* Ti2La2SiO9 [C2/m, monoclinic], Ti-site Cd (Cd_Ti) (site 1 of 2), sublattice concentration 1/4: HSE calculated widest gap near the Fermi level 2.338 eV, calculated gap between filled and empty levels 0.960 eV, net spin moment of the cell 2 μB, largest spin moment on one atom 0.569 μB